Calculated properties

crystal, system, method, remark, result
otherwise hydrogen-terminated Si(001) 2x1 surface, "reaction GeH4(g) → GeH3* + H* (dissociative adsorption; GeH3 goes to the Ge atom and H to the Si atom) at the two atoms of one dimer (bare Si and bare Ge), surface supercell of 2.36 nm²", transition-state theory on r²SCAN+rVV10, this method missed its lab check on barriers, "log10[k(800 °C)/s⁻¹], starting from the adsorbed state 10.6; log10[k(1000 °C)/s⁻¹], starting from the adsorbed state 10.9"
otherwise bromine-terminated Si(001) 2x1 surface, "reaction AsH3(g) → AsH2* + H* (dissociative adsorption) at the two atoms of one dimer (bare Si and bare Si), surface supercell of 2.36 nm²", transition-state theory on r²SCAN+rVV10, this method missed its lab check on barriers, "log10[k(400 °C)/s⁻¹], starting from the adsorbed state 9.3; log10[k(600 °C)/s⁻¹], starting from the adsorbed state 10.1; log10[k(800 °C)/s⁻¹], starting from the adsorbed state 10.6; log10[k(1000 °C)/s⁻¹], starting from the adsorbed state 10.9"
(101)-oriented α-cristobalite SiO₂ with 4.9 single surface silanol groups per square nanometer, "etch step (*O)3ZrF + HCl(g) → (*O)2ZrClF···*OH (HCl adding across the Zr-O back bond; Zr in place of the reacting Si atom), in-plane cell area of 1.63 nm²", transition-state theory on HSE06-D3(BJ)//r²SCAN+rVV10 with a ωB97M-V cluster correction, "r2SCAN+rVV10 missed its lab check on barriers; a lower adsorbed state, with the proton already passed, may exist", log base 10 of the per-second reaction rate constant of the adsorbed species at 25 °C 6.6; log base 10 of the per-second reaction rate constant of the adsorbed species at 250 °C 9.0; log base 10 of the per-second reaction rate constant of the adsorbed species at 600 °C 10.2